DFT results

crystal  space group  system  functional  result
Hg$_3$ZnTe$_4$  Amm2  -  r2SCAN  volume 33.7 Å³ per atom
MnCuPtAu  Pmmm  -  PBEsol  longitudinal speed of sound in a polycrystal 4.305 km/s; transverse speed of sound in a polycrystal 2.146 km/s; elastic Debye temperature 295.6 K
Zn3SSeTe  Cm  +3.38% shear strain between [001] and [010]  MVS  computed smallest direct gap 2.446 eV
Hf$_2$ZrTaN$_4$  P3m1  -  PBEsol  lowest optical phonon at the zone centre (negative if imaginary) 87.33 cm⁻¹; resistivity from phonons at 300 K (in the basal plane) 73.80 μΩ cm; resistivity from phonons at 300 K (along c) 11.52 μΩ cm; electron-phonon coupling constant λ 0.443; electrons' mean free path at 300 K 6.012 nm